First-principles data

At the HSE06+rVV10 on r2SCAN+rVV10 geometries level, one Ni atom on free-standing graphene with a six-atom hole (one ring) whose 6 rim atoms each carry one F (remark: the same calculation in r2SCAN+rVV10 missed its lab check) shows a relative energy of the permeation transition state (reference: isolated atom) of 0.11 eV and a transition-state energy for passing through the sheet, relative to an adatom on the pristine sheet of 0.68 eV.
According to RPBE on r2SCAN+rVV10 geometries, one Al atom on free-standing monolayer 1H-MoS2 with a vacancy of one Mo and three of its S neighbours (cut from the upper face) (remark: the same calculation in r2SCAN+rVV10 missed its lab check; the top is a crossing of two electronic states) has a relative energy of the permeation transition state (reference: isolated atom) of -3.45 eV and a transition-state energy for passing through the sheet, relative to an adatom on the pristine sheet of -2.46 eV.